crystal; symmetry; case; method; net spin magnetic moment per cell [μ_B]; highest spin magnetic moment among all atomic sites [μ_B]
P₂S₆Zr; #84; Pb replacing P, sublattice concentration 1/8; PBEsol; 1; 0.317